crystal; symmetry; system; functional; remark; defect formation energy [eV]
intermetallic Pd4AuIn3; P4/mmm; neutral Au-on-Pd antisite (Au_{Pd}), 32-atom simulation cell, with respect to the elemental phases; r2SCAN meta-GGA; -; 0.80
iron cobalt hafnium silicide (FeCoHfSi2); I-4m2; neutral Fe vacancy (V_{Fe}), 25-atom simulation cell, with respect to the elemental phases; DFT (PBEsol); -; 1.09
zirconium titanium niobium nitride (Zr2Ti3NbN6); Pmm2; neutral N vacancy (V_{N}) (site 4 of 6), 48-atom simulation cell, with respect to the elemental phases; SevenNet-l3i5 (machine-learned potential); -; 2.67
lanthanum rhodium cobalt boride (La2Rh3Co2B4); Fmmm; neutral Rh-on-La antisite (Rh_{La}), 33-atom simulation cell, with respect to the elemental phases; MACE-MPA-0 (machine-learned potential); -; 1.95
lithium indium aluminum selenide (Li2InAlSe4); I-42m; neutral In vacancy (V_{In}), 40-atom simulation cell, with respect to the elemental phases; PBEsol+D3; doubtful: it includes the strain energy of another functional's geometry; 4.71
Pb4SnS4Se; C2/m; neutral native Sn interstitial (Sn_{i}), 30-atom simulation cell, with respect to the elemental phases; PET-MAD-S 1.6 (machine-learned potential); -; 2.80
hafnium zirconium germanide (HfZrGe2); R-3m; neutral Zr vacancy (V_{Zr}), 28-atom simulation cell, with respect to the elemental phases; HSE06 hybrid DFT; doubtful: it includes the strain energy of another functional's geometry; 4.92
lead tin sulfide (Pb7SnS8); P4/mmm; neutral Pb vacancy (V_{Pb}) (site 1 of 4), 32-atom simulation cell, with respect to the elemental phases; r²SCAN+rVV10; doubtful: a reported test of magnetic order or of stability may not show what is said of it; 2.46
Ba2Al4Si3Ge; P-4m2; neutral Si vacancy (V_{Si}) (5-fold site), 30-atom simulation cell, with respect to the elemental phases; r2SCAN meta-GGA; -; 2.06
Pb2CdSSe2; I4mm; neutral S vacancy (V_{S}), 30-atom simulation cell, with respect to the elemental phases; HSE06 hybrid DFT; doubtful: it includes the strain energy of another functional's geometry; 2.20
intermetallic CoPtNi2; I-4m2; neutral Co vacancy (V_{Co}), 32-atom simulation cell, with respect to the elemental phases; r²SCAN+rVV10; doubtful: it includes the strain energy of another functional's geometry; 1.39
intermetallic PtPd2Ni5; Pmm2; neutral Pt vacancy (V_{Pt}), 32-atom simulation cell, with respect to the elemental phases; DFT (PBEsol); -; 2.00